First-principles data

The reaction [C5H7O2]* + Mo(NtBu)2(NMe2)2 → NMe2* + [C5H7O2]Mo(NtBu)2(NMe2)* (Mo(NtBu)2(NMe2)2 = bis(tert-butylimido)bis(dimethylamido)molybdenum) at a full inhibitor layer of acetylacetone (enol) (bound by Hacac → C5H7O2* + ½ H2; 3.4 per nm²), less one molecule per cell, on clean TiN(100) surface (supercell area of 1.78 nm²) was studied in r²SCAN+rVV10 (remark: an unconfirmed saddle), where its atoms-in-molecules (AIM) charge of the reacting Ti atom at the transition state equals 1.98 e, its atoms-in-molecules (AIM) charge of the reacting O atom at the transition state equals -1.25 e, its atoms-in-molecules (AIM) charge of the reacting Mo atom at the transition state equals 2.29 e and its atoms-in-molecules (AIM) charge of the reacting N atom at the transition state equals -1.14 e.